Simulation summary

When a Mn_Ge⁰ center (site 1 of 3) in tetragonal La2Cu3MnGe4 (P-4m2) (30-atom cell, chemical potentials of the pure elements) is calculated with BEEF-vdW (remark: doubtful: it includes the strain energy of another functional's geometry), the formation enthalpy is 0.98 eV.
When a (001)-oriented surface of orthorhombic YNiO3 (yttrium nickelate) (Pnma) (d_slab = 10.3 Å) is calculated with hybrid DFT (HSE06) (remark: doubtful), the CBM depth below vacuum is 6.03 eV.
When trigonal ordered WAl0.5In0.5O4 (P-3m1) is calculated with SOGGA11, the ΔE_f is -1.61 eV per atom.
When cubic IrCo7 (Fm-3m) is calculated with PBEsol+DMFT, the max. long-lived d moment (PM state) is 0.786 μB and the largest instantaneous d-shell magnetic moment is 1.622 μB.
We ran PET-OMat-S (machine-learned potential) on tetragonal Pd2CuIn (I4/mmm) and found that its cell volume per atom is 15.7 Å³/atom.
We ran PET-MAD-S 1.6 (machine-learned potential) on a (110)-oriented surface of tetragonal Ta2WAl (P4/mmm) (d_slab = 9.4 Å) and found that its E_surf is 2.48 J m-2.
We ran PET-OMat-S (machine-learned potential) on a (100)-oriented surface of orthorhombic Nb3Ru (Immm) (d_slab = 9.6 Å) and found that its E_surf is 2.58 J m-2.
When a Sb_Se center in monoclinic Ag2CdSiS3Se (Cm) (1-in-4 replacement) is calculated with DFT (PBEsol) (remark: doubtful), the total magnetic moment per cell is 0.500 μB and the largest on-site spin moment is 0.109 μB.
When tetragonal Co3CuAl2 (P4mm) is calculated with PET-OMat-S (machine-learned potential), the B_0 is 160 GPa.
We ran hybrid DFT (HSE06) on a (100)-oriented surface of orthorhombic Cu2Zn3 (Fdd2) (d_slab = 8.7 Å) and found that its computed band gap is 0.00 eV.
We ran DFT (r2SCAN) on a neutral Te vacancy in KTlTeSe4 (Cm) (28-atom cell) and found that its average displacement of first-nearest-neighbor atoms away from the defect site is 0.183 angstrom and its largest atomic shift in the host crystal is 1.921 angstrom.
When Ag substituting for Pt (next to 8 Al and 2 Cu) in RhPt2CuAl8 (P422) (1 in 4) is calculated with DFT (r2SCAN), the energy of substitution is 2.72 eV.
We ran hybrid DFT (HSE06) on a neutral O vacancy (next to 4 Sc) in YSc2O4 (Cmcm) (42-atom cell, from the pure elements) (remark: doubtful: it includes the strain energy of another functional's geometry) and found that its formation enthalpy is 6.38 eV.
We ran PET-OMat-S (machine-learned potential) on rhombohedral BaAuGa2 (R-3m) and found that its polycrystalline shear modulus in the Voigt-Reuss-Hill approximation is 16.64 GPa, its aggregate Young's modulus Y (VRH) is 44.79 GPa, its stiffness matrix element C11 is 88.98 GPa, its stiffness matrix element C12 is 48.07 GPa, its stiffness matrix element C13 is 29.02 GPa and its stiffness matrix element C33 is 61.50 GPa.
When a Zn_In center in monoclinic K2TlInO4 (P2/m) (1-in-4 replacement) is calculated with DFT (r2SCAN), the unit-cell edge length a is 5.777 angstrom, the unit cell dimension b is 3.388 angstrom, the c is 6.382 angstrom, the mean dopant-site bond length (CN = 6) is 2.184 angstrom and the per-atom volume change ΔV/V_0 is -1.153 %.
When a Co_Ti center in tetragonal strontium titanate (I4/mcm) (1-in-8 replacement) is calculated with DFT (r2SCAN), the energy of substitution is 8.16 eV.
When triclinic Sr3Ga3N5 (P-1) is calculated with hybrid DFT (HSE06), the computed widest DOS gap near the Fermi level E_F is 2.587 eV and the computed energy of the lowest unoccupied state relative to the highest occupied state is 2.587 eV.
We ran DFT (PBEsol) on a (11-20)-oriented surface of rhombohedral FeCoPtNi (R3m) (d_slab = 3.9 Å) and found that its net magnetic moment μ is 1.47 μB/atom.
When a W_Zr center in hexagonal ZrZn3 (P63/mmc) (1-in-6 replacement) is calculated with EV93, the N(E) within ~0.4 eV of E_F is 0.403 states/eV per atom.
When a V_Sr⁰ center in hexagonal SrNi2Ge (P63/mmc) (32-site supercell) is calculated with PBEsol+DMFT, the max. long-lived d moment (PM state) is 0.078 μB and the largest instantaneous d-shell magnetic moment is 0.972 μB.
When a neutral Ag vacancy in ZrAu6Ag (C2/m) (32-atom cell, from the pure elements) is calculated with DFT (PBEsol), the formation enthalpy is 0.92 eV.
When a (100)-oriented surface of orthorhombic ordered InP0.4As0.2Sb0.4 (Imm2) (d_slab = 4.4 Å) is calculated with SG4, the CBM depth below vacuum is 3.51 eV.
When orthorhombic BaRu2O6 (Pbam) is calculated with DFT (PBEsol), the computed band gap is 0.00 eV.
We ran HISS on a V_Mo⁰ center (next to 6 Mo and 2 Ti) in tetragonal TiMo8 (I4/mmm) (27-site supercell) and found that its N(E) within ~0.4 eV of E_F is 0.485 states/eV per atom.